Simulation summary

With DFT-PBEsol, we obtain for HfRuCoSi (hafnium ruthenium cobalt silicide) in F-43m, No. 216 a formation energy of -0.62 eV/atom. With rev-vdW-DF2, we obtain for In₇P₂As₂Sb₃ in R3m, No. 160 (remark: doubtful: it includes the strain energy of another functional's geometry) a formation energy of -0.09 eV/atom. With DFT-HSE06, we obtain for Sr₂Li₂HfSe₅ (strontium lithium hafnium selenide) in C2/m, No. 12 a formation energy of -1.77 eV/atom. Calculations on Sr₃PbO₄ (strontium lead oxide) in I4mm, No. 107 with SCAN (remark: doubtful: it includes the strain energy of another functional's geometry) yield a formation energy of -2.38 eV/atom.